DFT results

P63/mmc La(0001) on I41/a CaZnF4(112)
functional: r2SCAN+rVV10
shortest nearest-neighbour distance across the interface: 2.53 Å
interface dipole (ID): 0.281 eV

B2 ErMg(110) on top of tetragonal Cu₂ZnGeS₄(103), fit 3
functional: r2SCAN+rVV10
shortest nearest-neighbour distance across the interface: 2.35 Å
interface dipole (ID): -1.14 eV